DFT results

- Na3AlF6 [P21/c]: MS2 energy of formation -3.13 eV per atom [expt.: formation enthalpy = -3284 kJ/mol, or -3.404 eV/atom (cryolite, 298 K)]
- Pd [Fm-3m]: PET-OMat, Reuss's bound at 300 K, on a structure that the potential relaxed and DFT didn't bulk modulus 150 GPa [expt.: bulk modulus = 180.8 GPa (300 K)]